First-principles data

Crystal  Symmetry  System  Functional  Remark  Result
BaCaAsF  P4/nmm  (101) surface plane, 8.4 Å slab  HSE06 hybrid DFT  doubtful: the cells may differ in a second way, such as a distortion that only some of them made, so their differences needn't come from the stated change  calculated direct gap Eg,dir 2.064 eV
BaAl2Ti2O8  P-3  (10-11) surface, 8.2 Å film  HSEsol+SOC  -  calculated direct gap Eg,dir 5.756 eV
ordered Cs0.5Li0.5CuBr2  I222  -  HISS+SOC  -  calculated direct gap Eg,dir 4.923 eV; orientationally averaged effective hole mass (harmonic average) 1.566 mₑ
SrAs  Immm  -  r²SCAN+D3(BJ)  doubtful: the gap is so narrow that the bands may be crossed or inverted  calculated direct gap Eg,dir 0.856 eV
K2NiF4-type barium orthostannate  -  (100) surface plane, 4.2 Å slab  r2SCAN meta-GGA  -  calculated direct gap Eg,dir 2.620 eV
MgSc2SnO6  P-3m1  (10-10) surface plane, 11.6 Å slab  r2SCAN meta-GGA  -  calculated direct gap Eg,dir 1.886 eV
CaH2PbO2Br2  Cm  -  DFT-LDA  -  calculated direct gap Eg,dir 3.093 eV
ordered Cd0.5Hg0.5S  P-4m2  (100) surface plane, 6.2 Å slab  HSE06 hybrid DFT  -  calculated direct gap Eg,dir 2.087 eV
ordered Mg0.5Cd0.5Te  Pmc2_1  (110) surface plane, 11.9 Å slab  HSE06 hybrid DFT  -  calculated direct gap Eg,dir 2.609 eV
Tl2SeI4  I4/mmm  (101) surface, 17.6 Å film  HISS  -  calculated direct gap Eg,dir 2.530 eV
K2SiH6  P-3m1  (11-20) surface, 5.3 Å film  HISS  -  calculated direct gap Eg,dir 2.866 eV
In2PAs  Pmn21  (100) surface, 10.6 Å film  r2SCAN meta-GGA  -  calculated direct gap Eg,dir 1.200 eV
NaCdAs  Pnma  (001) surface plane, 16.0 Å slab  HSE06 hybrid DFT  -  calculated direct gap Eg,dir 0.402 eV
BaYNO  Pca2_1  -  r2SCAN meta-GGA  -  calculated direct gap Eg,dir 2.272 eV
Fr5HF4  I4/m  (001) surface plane, 12.3 Å slab  HISS  -  calculated direct gap Eg,dir 3.611 eV
InSe2  C2/m  isolated sheet, 1-layer  DFT-LDA  -  calculated direct gap Eg,dir 0.850 eV